{"compound": "gaseous MoCpH2", "system": "name: (cyclopentadienyl)dihydridomolybdenum", "method": "G0W0@ωB97X-D3(BJ)//ωB97X-D3(BJ)", "remark": "not checked against measurements", "binding energy of occupied level 13 (counted from the highest, with levels of like energy grouped) [eV]": 18.3, "binding energy of occupied level 14 (counted from the highest, with levels of like energy grouped) [eV]": 18.7, "binding energy of occupied level 15 (counted from the highest, with levels of like energy grouped) [eV]": 23.3, "binding energy of occupied level 16 (counted from the highest, with levels of like energy grouped) [eV]": 27.7}
{"compound": "gaseous RuCp(SiH3)(CO)", "system": "name: carbonyl(cyclopentadienyl)(silyl)ruthenium", "method": "G0W0@ωB97X-D3(BJ)//ωB97X-D3(BJ)", "remark": "not checked against measurements", "binding energy of occupied level 13 (counted from the highest, with levels of like energy grouped) [eV]": 17.3, "binding energy of occupied level 14 (counted from the highest, with levels of like energy grouped) [eV]": 17.9, "binding energy of occupied level 15 (counted from the highest, with levels of like energy grouped) [eV]": 18.1, "binding energy of occupied level 16 (counted from the highest, with levels of like energy grouped) [eV]": 18.4, "binding energy of occupied level 17 (counted from the highest, with levels of like energy grouped) [eV]": 18.4, "binding energy of occupied level 18 (counted from the highest, with levels of like energy grouped) [eV]": 22.9}
{"compound": "gaseous Ru(MeCp)(dmpd)", "system": "name: (2,4-dimethylpentadienyl)(methylcyclopentadienyl)ruthenium", "method": "G0W0@ωB97X-D3(BJ)//ωB97X-D3(BJ)", "remark": "not checked against measurements", "binding energy of occupied level 13 (counted from the highest, with levels of like energy grouped) [eV]": 13.3, "binding energy of occupied level 14 (counted from the highest, with levels of like energy grouped) [eV]": 13.4, "binding energy of occupied level 15 (counted from the highest, with levels of like energy grouped) [eV]": 13.8, "binding energy of occupied level 16 (counted from the highest, with levels of like energy grouped) [eV]": 14.4, "binding energy of occupied level 17 (counted from the highest, with levels of like energy grouped) [eV]": 14.7, "binding energy of occupied level 18 (counted from the highest, with levels of like energy grouped) [eV]": 15.0}
{"compound": "gaseous Ru(EtCp)Me", "system": "name: (ethylcyclopentadienyl)(methyl)ruthenium", "method": "G0W0@ωB97X-D3(BJ)//ωB97X-D3(BJ)", "remark": "not checked against measurements", "binding energy of occupied level 13 (counted from the highest, with levels of like energy grouped) [eV]": 15.4, "binding energy of occupied level 14 (counted from the highest, with levels of like energy grouped) [eV]": 16.9, "binding energy of occupied level 15 (counted from the highest, with levels of like energy grouped) [eV]": 17.9, "binding energy of occupied level 16 (counted from the highest, with levels of like energy grouped) [eV]": 18.2, "binding energy of occupied level 17 (counted from the highest, with levels of like energy grouped) [eV]": 20.5, "binding energy of occupied level 18 (counted from the highest, with levels of like energy grouped) [eV]": 22.6}
{"compound": "gaseous MoCl5(OMe2)", "system": "name: pentachloro(dimethyl ether)molybdenum", "method": "G0W0@ωB97X-D3(BJ)//ωB97X-D3(BJ)", "remark": "not checked against measurements", "binding energy of occupied level 13 (counted from the highest, with levels of like energy grouped) [eV]": 13.9, "binding energy of occupied level 14 (counted from the highest, with levels of like energy grouped) [eV]": 14.5, "binding energy of occupied level 15 (counted from the highest, with levels of like energy grouped) [eV]": 14.7, "binding energy of occupied level 16 (counted from the highest, with levels of like energy grouped) [eV]": 15.2, "binding energy of occupied level 17 (counted from the highest, with levels of like energy grouped) [eV]": 17.5, "binding energy of occupied level 18 (counted from the highest, with levels of like energy grouped) [eV]": 17.5}
{"compound": "gaseous ZrCl3(OEt)", "system": "name: trichloro(ethoxo)zirconium", "method": "G0W0@ωB97X-D3(BJ)//ωB97X-D3(BJ)", "remark": "not checked against measurements", "binding energy of occupied level 13 (counted from the highest, with levels of like energy grouped) [eV]": 24.3, "binding energy of occupied level 14 (counted from the highest, with levels of like energy grouped) [eV]": 24.6, "binding energy of occupied level 15 (counted from the highest, with levels of like energy grouped) [eV]": 30.9, "binding energy of occupied level 16 (counted from the highest, with levels of like energy grouped) [eV]": 38.6}
{"compound": "gaseous RuCpMe", "system": "name: (cyclopentadienyl)(methyl)ruthenium", "method": "G0W0@ωB97X-D3(BJ)//ωB97X-D3(BJ)", "remark": "not checked against measurements", "binding energy of occupied level 13 (counted from the highest, with levels of like energy grouped) [eV]": 22.8, "binding energy of occupied level 14 (counted from the highest, with levels of like energy grouped) [eV]": 27.0}
{"compound": "gaseous CrI2", "system": "name: chromium diiodide", "method": "G0W0@ωB97X-D3(BJ)//ωB97X-D3(BJ)", "remark": "not checked against measurements", "binding energy of occupied level 13 (counted from the highest, with levels of like energy grouped) [eV]": 12.6, "binding energy of occupied level 14 (counted from the highest, with levels of like energy grouped) [eV]": 20.8}
{"compound": "gaseous Si(vinyl)Cl2", "system": "name: dichloro(vinyl)silicon", "method": "G0W0@ωB97X-D3(BJ)//ωB97X-D3(BJ)", "remark": "not checked against measurements", "binding energy of occupied level 13 (counted from the highest, with levels of like energy grouped) [eV]": 24.8, "binding energy of occupied level 14 (counted from the highest, with levels of like energy grouped) [eV]": 25.2, "binding energy of occupied level 15 (counted from the highest, with levels of like energy grouped) [eV]": 25.9}
{"compound": "gaseous Co(acac)(CO)", "system": "name: (acetylacetonato)(carbonyl)cobalt", "method": "G0W0@ωB97X-D3(BJ)//ωB97X-D3(BJ)", "remark": "not checked against measurements", "binding energy of occupied level 13 (counted from the highest, with levels of like energy grouped) [eV]": 11.0, "binding energy of occupied level 14 (counted from the highest, with levels of like energy grouped) [eV]": 11.1, "binding energy of occupied level 15 (counted from the highest, with levels of like energy grouped) [eV]": 12.3, "binding energy of occupied level 16 (counted from the highest, with levels of like energy grouped) [eV]": 12.4, "binding energy of occupied level 17 (counted from the highest, with levels of like energy grouped) [eV]": 13.0, "binding energy of occupied level 18 (counted from the highest, with levels of like energy grouped) [eV]": 13.6}
{"compound": "gaseous SO2Br", "system": "name: bromodioxosulfur", "method": "G0W0@ωB97X-D3(BJ)//ωB97X-D3(BJ)", "remark": "not checked against measurements", "binding energy of occupied level 13 (counted from the highest, with levels of like energy grouped) [eV]": 20.5, "binding energy of occupied level 14 (counted from the highest, with levels of like energy grouped) [eV]": 21.1, "binding energy of occupied level 15 (counted from the highest, with levels of like energy grouped) [eV]": 25.6, "binding energy of occupied level 16 (counted from the highest, with levels of like energy grouped) [eV]": 32.5, "binding energy of occupied level 17 (counted from the highest, with levels of like energy grouped) [eV]": 35.1}
{"compound": "gaseous RuMeF3", "system": "name: trifluoro(methyl)ruthenium", "method": "G0W0@ωB97X-D3(BJ)//ωB97X-D3(BJ)", "remark": "not checked against measurements; a ground state's spin is unsure", "binding energy of occupied level 13 (counted from the highest, with levels of like energy grouped) [eV]": 15.3, "binding energy of occupied level 14 (counted from the highest, with levels of like energy grouped) [eV]": 15.5, "binding energy of occupied level 15 (counted from the highest, with levels of like energy grouped) [eV]": 15.6, "binding energy of occupied level 16 (counted from the highest, with levels of like energy grouped) [eV]": 16.0, "binding energy of occupied level 17 (counted from the highest, with levels of like energy grouped) [eV]": 16.1, "binding energy of occupied level 18 (counted from the highest, with levels of like energy grouped) [eV]": 16.8}
{"compound": "gaseous FeI3", "system": "name: iron triiodide", "method": "G0W0@ωB97X-D3(BJ)//ωB97X-D3(BJ)", "remark": "not checked against measurements", "binding energy of occupied level 13 (counted from the highest, with levels of like energy grouped) [eV]": 15.2, "binding energy of occupied level 14 (counted from the highest, with levels of like energy grouped) [eV]": 15.6, "binding energy of occupied level 15 (counted from the highest, with levels of like energy grouped) [eV]": 20.9, "binding energy of occupied level 16 (counted from the highest, with levels of like energy grouped) [eV]": 21.3, "binding energy of occupied level 17 (counted from the highest, with levels of like energy grouped) [eV]": 21.4, "binding energy of occupied level 18 (counted from the highest, with levels of like energy grouped) [eV]": 21.6}
{"compound": "gaseous RuO2(OH)2", "system": "name: dihydroxodioxoruthenium", "method": "G0W0@ωB97X-D3(BJ)//ωB97X-D3(BJ)", "remark": "not checked against measurements", "binding energy of occupied level 13 (counted from the highest, with levels of like energy grouped) [eV]": 29.3, "binding energy of occupied level 14 (counted from the highest, with levels of like energy grouped) [eV]": 29.9, "binding energy of occupied level 15 (counted from the highest, with levels of like energy grouped) [eV]": 31.1}
{"compound": "gaseous IrCp(vtms)", "system": "name: (cyclopentadienyl)(vinyltrimethylsilane)iridium", "method": "G0W0@ωB97X-D3(BJ)//ωB97X-D3(BJ)", "remark": "not checked against measurements", "binding energy of occupied level 13 (counted from the highest, with levels of like energy grouped) [eV]": 13.5, "binding energy of occupied level 14 (counted from the highest, with levels of like energy grouped) [eV]": 13.9, "binding energy of occupied level 15 (counted from the highest, with levels of like energy grouped) [eV]": 13.9, "binding energy of occupied level 16 (counted from the highest, with levels of like energy grouped) [eV]": 14.3, "binding energy of occupied level 17 (counted from the highest, with levels of like energy grouped) [eV]": 14.4, "binding energy of occupied level 18 (counted from the highest, with levels of like energy grouped) [eV]": 15.0}
{"compound": "gaseous dmamp", "system": "name: 1-dimethylamino-2-methyl-2-propoxyl radical", "method": "G0W0@ωB97X-D3(BJ)//ωB97X-D3(BJ)", "remark": "not checked against measurements", "binding energy of occupied level 13 (counted from the highest, with levels of like energy grouped) [eV]": 14.0, "binding energy of occupied level 14 (counted from the highest, with levels of like energy grouped) [eV]": 14.3, "binding energy of occupied level 15 (counted from the highest, with levels of like energy grouped) [eV]": 14.9, "binding energy of occupied level 16 (counted from the highest, with levels of like energy grouped) [eV]": 14.9, "binding energy of occupied level 17 (counted from the highest, with levels of like energy grouped) [eV]": 15.2, "binding energy of occupied level 18 (counted from the highest, with levels of like energy grouped) [eV]": 16.1}